Calculated properties

Calculations on the HCOO adsorbate on Mo(321) with RPBE//rev-vdW-DF2 (remark: the same calculation in rev-vdW-DF2 missed its lab check) yield an energy of formation from H<sub>2</sub>O(g), CH<sub>4</sub>(g) and H<sub>2</sub>(g) of 0.28 eV. Calculations on adsorbed MoO(OH)Cl<sub>2</sub> on Si-terminated tetragonal MoSi<sub>2</sub>(112) with rev-vdW-DF2 (remark: this method missed its lab check) yield a ΔE<sub>form</sub> (ref. Mo(s), HCl(g), H<sub>2</sub>O(g), H<sub>2</sub>(g)) of -3.76 eV.